Simulation summary

SbO2IF8 (P21/c), at 6 GPa
functional: r2SCAN+D3(BJ)
remark: without LO-TO splitting
top zone-centre optical mode: 870 1/cm

AuAgO2 (R-3m, No. 166)
functional: LDA
remark: without LO-TO splitting
top zone-centre optical mode: 543 1/cm

C6H15Cl3CuN2O (Pna21, No. 33), external pressure of 1.5 GPa
functional: r2SCAN+D3(BJ)
remark: without LO-TO splitting
top zone-centre optical mode: 3399 1/cm

ScIr2Co (P4/mmm, No. 123)
functional: SevenNet-l3i5 (machine-learned potential)
remark: without LO-TO splitting
top zone-centre optical mode: 263 1/cm